r²SCAN+D3(BJ) gives a Vac<sub>O</sub><sup>×</sup> center in A-site-ordered perovskite AgCu<sub>3</sub>V<sub>4</sub>O<sub>12</sub> (supercell size: 40 atoms) a spin polarisation near the Fermi level of 93.50 %, a net spin moment of the cell of 2 μB and a largest spin moment on one atom of 0.771 μB. PBEsol predicts that Cu<sub>2</sub>Ti<sub>3</sub>CrS<sub>8</sub> [R-3m] (remark: not the ground state; doubtful) has a spin polarisation near the Fermi level of -6.64 %.